- silicon, Au_Si–Fe_i pair, charge +1, spin 1, about Cs symmetry, nucleus: Si with 3 Si at 2.34 to 2.35 Å, 1 Au at 2.48 Å and 1 Fe at 2.85 Å, 2.85 Å from the atom with the most spin: DFT-HSE06 (remark: may be spin-contaminated; the isotropic part lacks core polarization) eigenvalue of A(²⁹Si) closest to zero 16.7 MHz, ²⁹Si hyperfine parameter A2 (principal values ordered by magnitude) 18.5 MHz, ²⁹Si A-tensor eigenvalue of greatest magnitude 60.7 MHz